First-principles data

When Co20Si80 as a non-crystalline solid (MQ model, initial moments aligned, static atoms) is calculated with PBEsol + Kubo-Greenwood (remark: this method missed its lab check on glasses; such Si-rich glasses come out far too low; not fully relaxed; a learned potential made the glass), the residual resistivity of one spin channel alone (spin parallel to the starting moments) is 390 μΩ cm and the residual resistivity of one spin channel alone (spin antiparallel to the starting moments) is 390 μΩ cm.